crystal & symmetry & functional & real part of the relative permittivity at 633 nm & Im(ε) at 633 nm \\
\hline
Sr2Ga2Sn3 & C2/m & r²SCAN & -1.0 & 20 \\
MgRuB$_2$ & Pnma, No. 62 & r²SCAN & 2.6 & 15 \\
CuZr2Se4 & Fd-3m & r²SCAN & 8.5 & 11 \\
La$_3$Zn$_4$Sn$_4$ & C2/m, No. 12 & r²SCAN & 5.1 & 21 \\
La$_4$P$_2$Te & R-3m, No. 166 & r2SCAN+rVV10 & 3.6 & 5.2 \\
Mg$_8$Pt$_2$Ga & C2/m, No. 12 & r²SCAN & -20 & 22 \\
TiV$_2$C$_3$ & C2/m, No. 12 & r²SCAN & 11 & 17 \\
PdAgZnGa & F-43m, No. 216 & r²SCAN & -8.2 & 4.0 \\
TaPdPt3 & C2/c & r²SCAN & 6.2 & 26 \\
NbRuAs & P-62m & r²SCAN & 6.7 & 31 \\
Sc3Ir3Ge2Si & P-62m & r²SCAN & 5.4 & 16 \\
Y$_4$MgCu$_5$ & P4/mmm, No. 123 & r²SCAN & -5.6 & 9.9 \\